Calculated properties

Crystal & Symmetry & Case & Functional & Remark & Result \\
\hline
chromium aluminum selenide (CrAlSe3) & Cmc21 & - & r2SCAN+rVV10 & - & reciprocal of the direction-averaged inverse hole effective mass 0.704 m₀; maximum local spin moment 3.151 μB \\
strontium copper zinc arsenide (Sr3Cu2Zn2As4) & P-3m1 & neutral V_As defect (4-fold site), 33-atom cell & DFT-PBEsol & - & density of states N(E) averaged over approximately E_F ± 0.4 eV 0.194 states/eV per atom \\
K4Ba4Hg4BiSb3 & P-43m & - & SevenNet-l3i5 (machine-learned potential) & - & bulk elastic modulus 19 GPa \\
Cd5ZnS4Se2 & P1 & Cl substituting for S (site 1 of 4), 1 in 8 & N12 & - & substitution energy E_sub 0.64 eV \\
strontium calcium telluride (SrCa2Te3) & P-3m1 & I_Te defect (next to 3 Ca and 3 Sr), 1 in 12 & DFT-HSE06 & doubtful: it includes the strain energy of another functional's geometry & substitution energy E_sub 1.22 eV \\
Pd3Au3Ag & P63/m & - & PET-OMat-S (machine-learned potential) & without LO-TO splitting & highest phonon wavenumber at q = 0 (without LO–TO splitting) 172 cm^-1 \\
InAl4P4As & Imm2 & neutral Al vacancy (site 2 of 4), 30-atom cell & DFT-PBEsol & doubtful & M_tot per cell 0.479 μB; maximum local spin moment 0.082 μB \\
SrCaGa4 & F-43m & - & r2SCAN+SOC & doubtful & density of states N(E) averaged over approximately E_F ± 0.4 eV 0.501 states/eV per atom \\